- Cu3Au-type Cu₃Pt(111) surface, film thickness 6.5 Å: RPBE electron work function 4.91 eV
- WMoSe₃Te [#12], 2D form, 1L: DFT (PBE) (remark: doubtful) valence band maximum below the vacuum level 5.18 eV